{"formula": "TaCu", "case": "(101) thin film, roughly 10 Å in thickness, corresponding to a {221} face of the cubic parent", "xc": "MS-B86bl", "calculated Eg [eV]": 0.0}
{"formula": "Ag₂ClBr", "sg": "#122", "case": "(1 1 0) slab, film thickness 8.5 Å", "xc": "TASK", "calculated Eg [eV]": 2.7}